crystal & symmetry & method & formation energy [eV per atom] \\
\hline
PtLaAs & P6_3/mmc, hexagonal & r2SCAN & -1.5 \\
MgP2 & Cmce, orthorhombic & r2SCAN & -0.5 \\
AuSc4C2Sb & P-6m2, hexagonal & r2SCAN & -0.8 \\
TaIrSn & F-43m & r2SCAN & -0.6 \\
YNiPdSi2 & I-4m2 & r2SCAN & -0.9 \\
Zn4TeSe2S & I-42m & r2SCAN & -0.8 \\
Al5Co2MnHf2 & P4/mbm, tetragonal & r2SCAN & -0.5 \\
TlRu2O8 & C2/m & r2SCAN & -0.8 \\
C12H12BN8Tl & P-1 & r2SCAN+rVV10 & -0.1 \\
In2Ir2CoFeTi2 & P-4m2, tetragonal & r2SCAN & -0.4 \\
BaSrPdSi3 & Fmmm & r2SCAN & -0.7 \\
Ca2InAlO5 & Cmc21 & r2SCAN & -2.8 \\
C13H11NO5 & P-1, triclinic & r2SCAN+rVV10 & -0.4 \\
henmilite Ca2CuB2O12H12 & P-1, triclinic & r2SCAN & -1.7 \\
Mg4Zr & I4/mmm & r2SCAN & 0.0 \\
FeCrP2 & Pmc2_1, orthorhombic & r2SCAN & -0.5 \\
PdY2Ge & Amm2, orthorhombic & r2SCAN & -1.0 \\
ZrBaLi2S4 & I-42m, tetragonal & r2SCAN & -1.8 \\
PtNiYLa & Amm2, orthorhombic & r2SCAN & -0.8 \\
Np3FrO9 & P2/m, monoclinic & r2SCAN & -3.0 \\
CeMnP2O8 & P-3m1, trigonal & r2SCAN+U & -2.8 \\
Al11AgO17 & Cmcm, orthorhombic & r2SCAN & -3.1 \\
RbTl2UBr8 & P2/m & r2SCAN+rVV10 & -1.3 \\
Rb2TiP2O8 & P-3, trigonal & r2SCAN & -2.7 \\